Simulation summary

compound & system & theory & remark & Ru 3d5/2 binding energy shift relative to the substrate peak [eV] & initial-state term of ΔE$_B$(Ru 3d5/2) relative to the substrate line [eV] & final-state relaxation term in BE(Ru 3d5/2) − BE(substrate Ru 3d5/2) [eV] \\
\hline
pristine RuAl (110) facet & surface Ru atom (bonded to H, 6 Al and 4 Ru, and to C of the adsorbate; 0.1 Å above the adsorbate-free surface's top heavy atom; one of 2 alike) beside intact adsorbed Sn(NMe2)4, coverage 1.00 per nm² & r²SCAN ΔSCF on r²SCAN+rVV10 geometries & its lab check passed, but had no case like this; partly dissociated, with a bond stretched by over 18%; at best metastable, as a reacted form is lower & 0.05 & 0.11 & -0.06 \\